HSE06 run on BiPdSbO6 (P-31c) finished: computed smallest valence-to-conduction band separation at the same k-point = 2.44 eV, computed electronic band gap Eg with SOC included = 2.10 eV, computed direct band gap with SOC = 2.29 eV
r2SCAN+U run on Mo4O11 (Pc) finished: crystal density = 4.00 g/cc
r2SCAN run on SrCo6S8 (R-3) finished: main component Vzz of the EFG tensor at Sr = -6.76 ×10²¹ V/m², ηQ(Sr) = 0.03, modulus of the strontium nuclear quadrupole coupling e²Qq/h = 49.9 MHz, highest-frequency Sr NQR line = 8.31 MHz, main component Vzz of the EFG tensor at Co = -3.03 ×10²¹ V/m², ηQ(Co) = 0.19
r2SCAN run on Cu2Cd Laves phase (P63/mmc) finished: (ρλ)_max (worst transport axis) = 11.1 ×10⁻¹⁶ Ω m²
r2SCAN run on InSn4S5 (I4/m) finished: reflectance at 450 nm = 51 %, reflectance at 550 nm = 50 %, reflectance at 633 nm = 49 %, reflectance at 650 nm = 48 %
r2SCAN+U shifted to the HSE06 gap run on Nd5Co2O12 (P1) finished: long-wavelength index of refraction = 2.40, clamped-ion dielectric permittivity ε(∞) = 5.74, index of refraction at 589 nm = 2.78, optical birefringence (λ → ∞) = 0.238, birefringence Δn at 589 nm = 0.906, energy at which direct absorption first reaches 1 per micrometre = 1.86 eV
r2SCAN run on K2BaZn3F12 (R-3m) finished: average K Bader charge = 0.93 e, average Ba Bader charge = 1.74 e, average Zn Bader charge = 1.67 e, average F Bader charge = -0.72 e
r2SCAN run on HfTi2Si2 (P4/mbm) finished: average Hf Bader charge = 0.86 e, average Ti Bader charge = 1.15 e, average Si Bader charge = -1.58 e